{"compound": "Ti2RhAl5", "space_group": "Cmmm, #65", "method": "PBEsol", "DOS near E_F (about ±0.2 eV) [states/eV per atom]": 0.570, "Hill-averaged shear modulus G_H [GPa]": 79.22, "Young's modulus (Voigt–Reuss–Hill average) [GPa]": 198.4, "ν_VRH": 0.252, "polycrystalline longitudinal elastic wave velocity v_l [km/s]": 7.176, "v_t (polycrystal) [km/s]": 4.131}